Simulation summary

formula & space group & system & functional & remark & result \\
\hline
hexagonal MoP & #187 & N$_{\mathrm{i}}$ defect, nitrogen in its most stable position, adjacent to 1 P and 3 Mo, with off-site displacement of host P & r2SCAN meta-GGA & - & ħω_min of the three N normal modes (frozen host) 73 meV; ħω_2 of N in the frozen host (ω$_{1}$ ≤ ω$_{2}$ ≤ ω$_{3}$) 73 meV; vibrational quantum hν of N in a rigid host (stiffest of three modes) 115 meV \\
Al4Sb3As & P-43m & W on Al's site, an ordered alloy & r²SCAN+rVV10 & - & minimum W–As interatomic distance in charge state +1 2.50 Å; displacement of W from the lattice site in charge state +1 0.08 Å; minimum W–As interatomic distance in charge state 0 2.51 Å; displacement of W from the lattice site in charge state 0 0.28 Å \\
Ru(dmbd)(CO)3 adsorbed on Ru(0001) precovered with 3.8 CO per nm² & - & 1.59 nm² cell, dmbd: 2,3-dimethylbutadiene & r²SCAN+rVV10//rev-vdW-DF2 & the same calculation in rev-vdW-DF2 missed its lab check on clean surfaces; a ligand is bound by another atom than usual; an adsorbed state may be short-lived & ΔE$_{ads}$ (negative for stable adsorption) -4.54 eV \\
the reaction SiI2OCH(CH2N(CH3)2)(CH3)* → SiIOCH(CH2N(CH3)2)(CH3)* + I* on Ni/Si-terminated NiSi(010) (axes b < a < c) & - & - & rev-vdW-DF2 & not checked against measurements; the surface itself rearranges & reaction energy for separately adsorbed reactants and products -0.54 eV \\
wurtzite GaN & - & Ca$_{\mathrm{Ga}}$–S$_{\mathrm{N}}$ complex, charge +1, spin 1/2, about Cs symmetry, nucleus: Ga with 4 N at 1.92 to 1.95 Å, 1.95 Å from the atom with the most spin, mean of 2 alike & DD-PBE0 on HSE06 geometries & the isotropic part lacks core polarization & gallium-69 contact hyperfine constant -92.5 MHz; ⁶⁹Ga anisotropic hyperfine parameter b (A∥ = a + 2b) 1.53 MHz \\
gaseous SiH2(OSiH3) & - & name: dihydrido(siloxo)silicon & G0W0@ωB97X-D3(BJ)//ωB97X-D3(BJ) & not checked against measurements & E$_{B}$ of occupied level 7 (numbered from the HOMO, degenerate levels grouped) 14.4 eV; E$_{B}$ of occupied level 8 (numbered from the HOMO, degenerate levels grouped) 14.7 eV; E$_{B}$ of occupied level 9 (numbered from the HOMO, degenerate levels grouped) 15.1 eV; E$_{B}$ of occupied level 10 (numbered from the HOMO, degenerate levels grouped) 17.0 eV; E$_{B}$ of occupied level 11 (numbered from the HOMO, degenerate levels grouped) 17.3 eV; E$_{B}$ of occupied level 12 (numbered from the HOMO, degenerate levels grouped) 19.6 eV \\
cubic BAs & #216 & relaxed shear on the (111) plane in the [11-2] direction at a fixed hydrostatic pressure of −2 GPa, stress and strain measured from equilibrium at that pressure & DFT (PBEsol) & - & shear stress based on instantaneous area at a shear strain γ of 21% 15.4 GPa; shear stress based on instantaneous area at a shear strain γ of 24.5% 16.3 GPa; shear stress based on instantaneous area at a shear strain γ of 28% 17.1 GPa; shear stress based on instantaneous area at a shear strain γ of 31.5% 17.5 GPa; shear stress based on instantaneous area at a shear strain γ of 35% 18.0 GPa; shear stress based on instantaneous area at a shear strain γ of 38.5% 18.2 GPa \\
Si–O bond cleavage in SiF$_{3}$-OSiF$_{3}$ (a cluster model of SiO$_{2}$) by HF in aqueous solution & - & 3 additional explicit H₂O, etchant at 1 mol L⁻¹, associative reaction path & ωB97M-V/SMD//B3LYP-D4 & this method missed its lab check & G(product complex) − G(separated reactants) at 25 °C -13.1 kJ mol⁻¹ \\
uncharged aqueous species [Ce(C$_{2}$H$_{4}$NO$_{2}$)$_{3}$(H$_{2}$O)$_{3}$] & - & tricapped trigonal prismatic, doublet, ligand bound by 3 amine N and 3 carboxyl O; ligand, in any protonation state: glycinate & ωB97M-V/SMD//B3LYP-D4 with no outer waters & - & Ce IAO atomic charge 1.30 e; mean intrinsic atomic orbital charge per glycinate ligand -0.57 e; mean q$_{IAO}$ per H₂O ligand 0.13 e; most positive H atomic charge (IAO) 0.425 e; net spin population (α − β) on Ce 1.01 \\
one Br atom on free-standing monolayer h-BN with a four-atom hole (one N and its three neighbours) whose 6 rim atoms each carry one H & - & - & RPBE-D3(0) on r²SCAN+rVV10 geometries & r2SCAN+rVV10 missed the one such barrier measured; partly strain, at r2SCAN+rVV10's lattice constant & energy at the translocation transition state referenced to the gas-phase atom 1.08 eV; energy of the penetration transition state referenced to ½ Br$_{2}$ 2.19 eV; TS energy for passing through the layer relative to the pristine-layer adatom 1.56 eV \\
a Ga dangling bond (backed by three N) with added OH near the interface of Si3N4 on the polar faces of Al0.25Ga0.75N & - & 0.6 Å into the Al0.25Ga0.75N from interface 1, the metal face, (0001), of Al0.25Ga0.75N against Si3N4 & HISS & one site in one model; the site was built around H, so may be tight; a lower structure may be missing; the passivant also bonds to other atoms; its depth differs with its charge; not checked against measurements & passivation reaction energy (negative if exothermic) exchanging atoms with O$_{2}$ molecules and H$_{2}$ molecules at a Fermi level at mid-gap of Al$_{0.25}$Ga$_{0.75}$N -4.22 eV; passivation reaction energy (negative if exothermic) from H$_{2}$O, releasing 1/2 H$_{2}$, Fermi level at mid-gap of Al$_{0.25}$Ga$_{0.75}$N -1.46 eV \\
β-Ga$_{2}$O$_{3}$ & - & V$_{\mathrm{Ga}}$–H$_{\mathrm{i}}$ complex, Ga site with 4 O ligands, mean bond length 1.84 Å, net spin moment 2 μB when the charge is 0 and 1 μB when it is -1, metastable geometry at charge 0 & r2SCAN meta-GGA & one charge is never the lowest (negative U); the spin is unsure; such values missed their lab check & effective phonon frequency ħΩ for charge state 0 in the 0/-1 configuration coordinate diagram 28 meV; E(q = -1, R$_{eq}$ of q = 0) − E(q = -1, R$_{eq}$ of q = -1) 1.05 eV; dimensionless Huang–Rhys coupling constant S for the defect relaxing in charge state -1 from its charge 0 geometry 24; effective phonon frequency ħΩ for charge state -1 in the 0/-1 configuration coordinate diagram 37 meV; PL band width W(0 K) for electron capture by the 0 state 0.53 eV \\
H$_{2}$O$_{2}$* → OOH* + H* on Rh(111) precovered with 6.0 Cl/nm² & - & surface cell area 1.01 nm² & rev-vdW-DF2 & this method missed its lab check on clean surfaces' barriers; the clean surface's value is doubtful & E$_{TS}$(covered) − E$_{TS}$(clean), both relative to the gas phase 0.26 eV \\
pristine α-Al$_{2}$O$_{3}$(0001) & - & In atom (bonded to 3 Cl, and to 3 O of the surface) of intact adsorbed InCl3, surface coverage 0.73 nm⁻² & PBEsol ΔSCF on r²SCAN+rVV10 geometries & its lab check passed, but had no case like this; its calibration, in a metal, may not carry over & E$_{B}$(In 3d5/2) (adsorbate-free surface E$_{vac}$ = 0, calibrated to one experimental line) 451.02 eV \\
hydroxyl-covered monoclinic HfO$_{2}$(-111) with OH densities of 2.3 nm⁻² (terminal) and 2.3 nm⁻² (bridging) & - & Br atom (bonded to Br, and to Hf of the surface) of intact adsorbed Br2, surface coverage 0.76 nm⁻² & PBEsol ΔSCF on r²SCAN+rVV10 geometries & not checked against measurements; less sure, as electrons probably drifted into a level that the hole pulls down & BE(Br 3d5/2) − BE(Br 3d5/2, Br bonded to Br in Br$_{2}$ gas) -2.08 eV \\
gaseous CrMe & - & name: methylchromium & binary-encounter-Bethe (BEB) theory on G0W0 levels//ωB97X-D3(BJ) & not checked against measurements & total electron impact ionisation cross-section at 8 eV 0.0736 Å²; total electron impact ionisation cross-section at 10 eV 0.672 Å²; total electron impact ionisation cross-section at 12 eV 1.42 Å²; total electron impact ionisation cross-section at 15 eV 2.71 Å²; total electron impact ionisation cross-section at 20 eV 4.56 Å²; total electron impact ionisation cross-section at 30 eV 6.86 Å² \\
reaction Ir(hfac)(CO)2(g) + 4 H2O(g) → Ir(s) + CF3CHO(g) + 2 CO2(g) + 3 CO(g) + 5/2 H2(g) + 3 HF(g) & - & hfac: hexafluoroacetylacetonate & r²SCAN+rVV10//rev-vdW-DF2 & this method missed its lab check, putting depositions too far uphill & ΔE$_{elec}$ of reaction 3.51 eV; reaction free energy at 200 °C with each gas at 1 bar -1.75 eV; reaction free energy at 300 °C with each gas at 1 bar -2.68 eV; reaction free energy at 400 °C with each gas at 1 bar -3.61 eV \\
4H-SiC & - & Cl$_{\mathrm{C}}$–Si$_{\mathrm{C}}$ complex, 4H polytype, charge +2, spin 1/2, on the hexagonal site of C and the quasi-cubic site of C, about Cs symmetry, nucleus: Cl with 4 Si at 2.23 to 2.54 Å, part of the defect, 2.54 Å from the atom with the most spin & DD-PBE0 on HSE06 geometries & the isotropic part lacks core polarization & ³⁵Cl isotropic HFCC 70.3 MHz; b(³⁵Cl) (with A∥ = a + 2b) 1.50 MHz \\
clean p(2×2)-reconstructed Si$_{0.5}$Ge$_{0.5}$(100) surface with asymmetric dimers & - & Cl atom (bonded to Si of the surface; one of 2 alike) of reacted Cl2 (split into 2 × Cl (on Si)), surface coverage 0.82 nm⁻² & PBEsol ΔSCF on r²SCAN+rVV10 geometries & one random arrangement of the alloy; other products may be lower & E$_{B}$(Cl 2p3/2) (adsorbate-free surface E$_{vac}$ = 0, calibrated to one experimental line) 203.58 eV \\
the gas-phase dissociation YCl2(NMe2)⁺ → YCl2⁺ + NMe2 & - & - & ωB97M-V//ωB97X-D3(BJ) & not checked against measurements & dissociation energy at 0 K 2.47 eV \\
zinc-blende InAs & F-43m & W on In's site, charge +1, 2 unpaired electrons, no free-carrier scattering, 1e20 defects/cm³ & r²SCAN + T-matrix and Boltzmann transport & this method missed its lab check on dopants that give free carriers; the defect's scattering is probably a little low; leaves out scattering by the defect's spin or reorientation; the host's gap nearly or wholly closes in this functional & average phonon-defect relaxation rate 1/τ at 0.5 THz, force-constant change only 0.027 ns⁻¹; average phonon-defect relaxation rate 1/τ at 1 THz, force-constant change only 1.5 ns⁻¹; average phonon-defect relaxation rate 1/τ at 1.5 THz, force-constant change only 18 ns⁻¹; average phonon-defect relaxation rate 1/τ at 2 THz, force-constant change only 59 ns⁻¹ \\
second transition state in the aqueous cleavage of the Si-N bond of Si(SiH3)2(NH2)-NHSiH3 (a cluster model of silicon-rich nitride) by water (helped by H3PO4) & - & 3 further explicit waters, etchant at 1 mol/L, associative path; at this point: H transfer & ωB97M-V/SMD//B3LYP-D4 & - & Wiberg bond index of the Si–N bond to the leaving group 0.69; IAO-derived charge of the silicon center 0.88 e; IAO atomic charge on the departing N atom -1.04 e \\
amorphous 2:3:1 indium-gallium-zinc oxide & - & O atom (bonded to 4 In; 3.95 Å from the defect) at interstitial H (charge -1; as a hydroxyl; nearest metals Ga at 2.3 Å, Zn at 2.5 Å, In at 2.6 Å, Ga at 3.1 Å and In at 3.1 Å) & r2SCAN meta-GGA & not checked against measurements; a learned potential made the glass; metals trap two of the electrons, and in HSE06 such forms are almost never as stable as charge +1; includes a lasting rearrangement of the glass; without the cell's charged background, about 0.2 eV higher per unit of positive charge; with the core hole its sign may differ & ΔE$_{B}$(O 1s, initial state) with respect to the pristine-film O average 0.13 eV; initial-state O 1s core-level binding energy shift relative to the same atom in the defect-free structure -0.09 eV \\
monoclinic ZrO$_{2}$ & #14 & Y$_{\mathrm{Zr}}$–V$_{\mathrm{O}}$ complex, charge +1, on the O site with 3 Zr at 2.05 to 2.16 Å, atom: O with 2 Zr at 2.00 to 2.11 Å and 1 Y at 2.24 Å, 2.2 Å from the defect & r2SCAN meta-GGA & - & net Bader charge on O in the ground state -1.32 e; change in O Bader charge relative to the perfect crystal -0.02 e \\